Formula, Space group, System, Functional, Remark, Result
BaFe2H6, -, "(10-11)-cut slab, thickness ≈ 9 Å, indices referred to the ordered cell, F substituted for the outermost H", PBEsol+DMFT, -, largest screened d-shell local moment in the paramagnetic phase 3.125 μB; max. instantaneous d moment 3.250 μB
AlP, P42/mnm, "(001) surface, 7.8 Å film", GGA-PBEsol, -, conduction band minimum below the vacuum level 3.80 eV
monoclinic HfZr2TiC2N2, "C2/m, No. 12", -, HSE, doubtful: it includes the strain energy of another functional's geometry, mixing enthalpy with respect to R-3m HfTi3C2N2 and R-3m HfZr3C2N2 42.70 meV/atom
monoclinic Ga3PAs2 (010) surface, "Cc, No. 9", t_film = 11.8 Å, TASK, -, computed Eg (direct) 2.121 eV
monoclinic Te2As2S, "C2/m, No. 12", -, PET-OMAD-S+D3(BJ) (machine-learned potential), -, bulk elastic modulus 57 GPa
Sr2Pd4P3Sb, P-4m2, "Pb substituting for Sb, 1 in 4", r2SCAN+SOC, -, D(E) averaged from about 0.4 eV below to about 0.4 eV above EF 0.478 states/eV per atom
monoclinic BaMgAu2Zn, "C2, No. 5", -, r²SCAN, -, formation energy -0.60 eV atom⁻¹
hexagonal U2Co3Si (10-10) surface, "P6_3/mmc, No. 194", t_film = 13.1 Å, rVV10, -, total magnetic moment per atom 0.11 μB per atom
tetragonal CoPtNi2 (100) surface, "I-4m2, No. 119", t_film = 3.6 Å, r²SCAN, -, mean nearest-neighbour distance 2.446 Å; distance between the top and bottom atomic planes of the slab 1.880 Å; minimum distance between any two atoms 2.414 Å
A15 Mo3Sn, Pm-3n, -, mBEEF, -, D(E) averaged from about 0.4 eV below to about 0.4 eV above EF 0.560 states/eV per atom
tetragonal HfZrRu2Co8, "P-4m2, No. 115", -, PET-OMat-S (machine-learned potential), -, cell volume per atom 12.9 Å^3/atom
W2ReS5Se, Cm, "sheet, 2 layers", r2SCAN+D3(BJ), doubtful, work function 4.33 eV